DFT results

| Crystal | Symmetry | System | Functional | EA [eV] |
|---|---|---|---|---|
| MgZrN₂ | - | (001) surface slab, ~11 Å thick ({11-20} of the parent hexagonal lattice), outermost Mg replaced by Cd | SCAN+rVV10 | 2.5 |
| Ga₂BAs₃ | I4̄m2 | (100) facet, t_film = 9.4 Å | DFT (r2SCAN) | 4.7 |
| Cs₂PoI₆ | Fm3̄m | (111) facet, t_film = 13.5 Å | r²SCAN+rVV10 | 4.1 |
| Tl₂PtCl₅Br | I4mm | (100) facet, t_film = 10.4 Å | hybrid DFT (HSE06) | 4.8 |
| Cs₂PbBr₄ | C2/m | (100) facet, t_film = 18.7 Å | DFT (r2SCAN) | 2.3 |
| ordered HgSe₀.₅Te₀.₅ | I4̄2d | (110) facet, t_film = 9.0 Å | rSCAN | 4.5 |
| YAlCO | R3̄m | (112̄0) facet, t_film = 6.9 Å | DFT (LDA) | 2.4 |
| MgCuP | P4/nmm | (001) facet, t_film = 6.1 Å | DFT (LDA) | 3.4 |
| ScInS3 | P21/m | sheet, 1 layer | r²SCAN+rVV10 | 4.6 |
| ordered Ga₀.₅Al₀.₅P | P2/m | (001) facet, t_film = 19.4 Å | HISS | 3.8 |
| Li2ZrF6 | P-31m | (10-10) surface, 12.9 Å film | r²SCAN+rVV10 | 1.8 |
| ScSbTe₃ | Pnma | (010) facet, t_film = 6.3 Å | DFT-PBEsol | 4.6 |